Crystal & Symmetry & Case & Theory & Remark & Calculated band gap [eV] \\
\hline
LaSc5Zn4 & P4/mmm & (101) surface, 6.5 Å film & HSE06 hybrid DFT & - & 0.00 \\
MgScHfFe(110) surface & P4mm, No. 99 & 10.8 Å film & r2SCAN meta-GGA & - & 0.00 \\
Cd2Zn2S3Te & R3m & (11-20) surface, 8.1 Å film & HSE06 hybrid DFT & - & 2.45 \\
ordered Mn$_{3}$Si$_{0.75}$Ge$_{0.25}$ & Pm$\bar{3}$m, No. 221 & - & HSE06 hybrid DFT & - & 0.00 \\
TiNi$_{5}$ & - & (010)-oriented slab, about 10 Å thick, with Au for the outermost Ni & r2SCAN meta-GGA & - & 0.00 \\
Co$_{2}$AgCu(11$\bar{2}$0) surface & R3m, No. 160 & 5.2 Å film & HSE12s & - & 0.00 \\
Hf$_{3}$TiN$_{4}$Se$_{2}$ & Cm, No. 8 & - & r2SCAN meta-GGA & - & 0.48 \\
SnGe$_{4}$S$_{2}$Te$_{3}$(11$\bar{2}$0) surface & R3m, No. 160 & 4.1 Å film & HSE06 hybrid DFT & - & 1.49 \\
RhNiZn2 & Fm-3m & (110) surface, 8.2 Å film & HSE06 hybrid DFT & - & 0.00 \\
Sn$_{3}$Si$_{2}$CGe$_{4}$ & C2, No. 5 & - & WC & doubtful: the gap is so narrow that the bands may be crossed or inverted & 0.04 \\
BaPtAuBiSb & P21/m & (100) surface, 9.8 Å film & HSE12s+SOC & - & 0.00 \\
ordered NiSe$_{0.5}$S$_{1.5}$ & P$\bar{3}$m1, No. 164 & - & HSE06+D3(BJ) & - & 0.00 \\
Cs$_{2}$GeBr$_{6}$(111) surface & Fm$\bar{3}$m, No. 225 & 12.3 Å film & HISS+SOC & - & 2.66 \\
Au$_{2}$Rh$_{2}$Ge$_{2}$Se$_{7}$S & Cm, No. 8 & - & HSE06 hybrid DFT & - & 0.71 \\
Cr5Al & Cmmm & - & PBEsol+DMFT & - & 0.00 \\
AlAsSiS & P3m1 & sheet, 3 layers & GW (G₀W₀@HSE06) & - & 1.72 \\
AgIn$_{5}$ & - & (110)-oriented slab, about 9 Å thick, with Zn for the outermost In & DFT (PBEsol) & - & 0.00 \\
PdZn8 & I4/mmm & (100) surface, 8.1 Å film & HISS & - & 0.00 \\
HgZn$_{2}$S$_{2}$Te(100) surface & Imm2, No. 44 & 4.0 Å film & HISS+SOC & - & 3.27 \\
Ba$_{3}$Au(11$\bar{2}$0) surface & R$\bar{3}$m, No. 166 & 11.5 Å film & HSE06 hybrid DFT & - & 0.00 \\
ScHfSn & - & (100)-oriented slab, about 8 Å thick ({110} on the underlying tetragonal axes) & HSE12 & - & 0.00 \\
TiTaSn & - & (001)-oriented slab, about 7 Å thick, with Sb for the outermost Sn & HISS & - & 0.00 \\
CdHg$_{2}$Zn$_{2}$Te$_{5}$(100) surface & C2, No. 5 & 20.0 Å film & HSE06 hybrid DFT & - & 1.50 \\
Sr3Au2Ga4 & C2/m & (010) surface, 9.0 Å film & HSEsol & - & 0.00 \\